According to GFN1-xTB (tight binding), BAl5P6 (Cm, #8) has a θD^el of 499.9 K.

According to PBE, CaSc2SnO6 (R-3, #148) has a θD^el of 554.4 K.

At the PET-OMAD-S (machine-learned potential) level, W2C (tungsten semicarbide) (Pnnm, #58) shows a θD^el of 413.8 K. When W2C (phase not stated) is measured, the Debye temperature is 330 K.

At the PBEsol level, Sc3GaN4 (C2/m, #12) shows a θD^el of 767.5 K.

According to PET-OMat-S (machine-learned potential), MnPbS2 (C2/m, #12) has a θD^el of 248.8 K.

At the LDA level, HfTaGe2 (P4/mmm, #123) shows a θD^el of 304.4 K.

At the PBE level, CaPdBr6 (R-3, #148) shows a θD^el of 153.9 K.

According to r2SCAN, CaMg2Bi2 (P-3m1, #164) has a θD^el of 226.9 K.

At the GFN1-xTB (tight binding) level, Al4P2AsSb (Cm, #8) shows a θD^el of 342.6 K.

According to PET-MAD-S 1.6 (machine-learned potential), fcc aluminium has a θD^el of 442.4 K. Measurements on it find a Debye temperature of 428 K (low-temperature value).

According to PBEsol, Be3CdS3Se (R3m, #160) has a θD^el of 420.7 K.

According to PET-OMat-S (machine-learned potential), WTeO6 (P4mm, #99) (remark: doubtful) has a θD^el of 675.1 K.

At the PBEsol level, InGa2P3 (I-4m2, #119) shows a θD^el of 373.7 K.

At the PBEsol level, YScGaN3 (P3m1, #156) shows a θD^el of 544.1 K.

According to LDA, La2PbSnO6 (R-3, #148) has a θD^el of 314.9 K.

At the PET-MAD-S 1.6 (machine-learned potential) level, Al5PAs4 (R3m, #160) shows a θD^el of 404.6 K.

At the PET-OMAD-S+D3(BJ) (machine-learned potential) level, Ga6P4SbAs (Cm, #8) shows a θD^el of 354.4 K.

According to r2SCAN+D3(BJ), CuPt-ordered InGaSb2 (remark: doubtful) has a θD^el of 227.7 K.

At the PET-MAD-S 1.6 (machine-learned potential) level, fcc palladium shows a θD^el of 249.1 K. Experiment gives it a Debye temperature of 275 K (fcc, calorimetric, approximate).

At the PBEsol level, CdHgZnS3 (P3m1, #156) shows a θD^el of 220.0 K.

According to SevenNet-l3i5+D3(BJ) (machine-learned potential), HfZrO4 (Cmmm) has a θD^el of 503.0 K.

At the r2SCAN level, InGa2PAs2 (P3m1) shows a θD^el of 326.8 K.

At the vdW-DF-C09 level, wurtzite indium(III) phosphide shows a θD^el of 282.5 K. Measurements on InP (F-43m) find a Debye temperature of 422 K (300 K, calorimetric).

According to PET-MAD-S 1.6 (machine-learned potential), anatase titania (I41/amd, #141) has a θD^el of 547.3 K. Experiment gives TiO2 (rutile, P42/mnm) a Debye temperature of 726 K (derived from elastic constants).

At the PBEsol level, AgCu (P4/mmm, #123) shows a θD^el of 295.1 K.

According to PET-OMat-S (machine-learned potential), hcp Mg (P63/mmc) has a θD^el of 387.9 K. In the lab, it shows a Debye temperature of 318 K (mean value).

At the PBE level, L21 Co2CrSi shows a θD^el of 538.2 K.

At the r2SCAN level, WC-type molybdenum mononitride shows a θD^el of 682.7 K.

According to r2SCAN, Al4PAs3 (Pmm2, #25) (on the lattice of Ga4PAs3) has a θD^el of 437.6 K.

At the PBEsol level, WNbC2 (P4/mmm, #123) shows a θD^el of 629.3 K.

According to PBEsol, In3GaNAs3 (Pmm2, #25) has a θD^el of 267.0 K.

According to WC, RhCd2 (P4/mmm, #123) has a θD^el of 284.7 K.